Simulation summary

Within MGGAC, F6 Pb1 Ti1 (Fm$\bar{3}$m, No. 225) is found to have a theoretical min. direct gap of 4.102 eV.